Computed values

With MACE-MPA-0 (machine-learned potential), we obtain for Na2HgSiS3Te (Cm) a lowest optical-branch frequency at the BZ center (negative for an imaginary mode) of 18.03 cm⁻¹. With PBEsol, we obtain for AsNO (I2₁2₁2₁) a lowest optical-branch frequency at the BZ center (negative for an imaginary mode) of 175.6 cm⁻¹, a direction-averaged lattice contribution to the thermal conductivity at 300 K of 21.66 W/m·K and a lattice thermal conductivity (κxx + κyy + κzz)/3 at 300 K with one isotope per element of 21.67 W/m·K. Calculations on ReVS3Te (P3m1) with rVV10 yield a lowest optical-branch frequency at the BZ center (negative for an imaginary mode) of 22.21 cm⁻¹. Calculations on Ag2AsS3 (Imm2) (-4.5% biaxial strain in the (100) plane, other dimensions held) with PBEsol yield a lowest optical-branch frequency at the BZ center (negative for an imaginary mode) of 33.15 cm⁻¹. Calculations on cinnabar-phase CdTe (+1% uniaxial strain along [1-100]) with Stillinger-Weber (force field) yield a lowest optical-branch frequency at the BZ center (negative for an imaginary mode) of 14.30 cm⁻¹. Calculations on SrCaS2 (R-3m) with PBEsol yield a lowest optical-branch frequency at the BZ center (negative for an imaginary mode) of 130.9 cm⁻¹, an average ε∞ of 5.051, a n∞ (orientational average) of 2.248 and a Δn (ne − no) of 0.004. Calculations on TiPtAuZn (I-4m2) with MACE-MPA-0 (machine-learned potential) (remark: doubtful: it relaxed to a cell whose proportions differ from the given one's by over 8%) yield a lowest optical-branch frequency at the BZ center (negative for an imaginary mode) of 58.15 cm⁻¹. Calculations on Hf₃ZrGe₄Sb₄ (I4mm) (at 4 GPa) with PET-OMat-S (machine-learned potential) yield a lowest optical-branch frequency at the BZ center (negative for an imaginary mode) of 80.30 cm⁻¹. With r2SCAN, we obtain for Zn2ZrO4 (Pbam) a lowest optical-branch frequency at the BZ center (negative for an imaginary mode) of 58.84 cm⁻¹, an average ε∞ of 4.375 and a n∞ (orientational average) of 2.092. Calculations on Li2Na2ZrS3Se (P1) with PBEsol (remark: doubtful: it relaxed to a cell whose proportions differ from the given one's by over 8%) yield a lowest optical-branch frequency at the BZ center (negative for an imaginary mode) of 42.20 cm⁻¹, an average ε∞ of 4.014 and a n∞ (orientational average) of 2.003. With r2SCAN+D3(BJ), we obtain for Zr₃TiSe₂Te₆ (P2/m) (-1% biaxial strain in the (001) plane) a lowest optical-branch frequency at the BZ center (negative for an imaginary mode) of 41.84 cm⁻¹. Calculations on CaTe (P6₃/mmc) (at 1.5 GPa, started as NiAs type) with r2SCAN yield a lowest optical-branch frequency at the BZ center (negative for an imaginary mode) of 89.70 cm⁻¹, an average ε∞ of 5.961, a n∞ (orientational average) of 2.442 and a Δn (ne − no) of 0.008.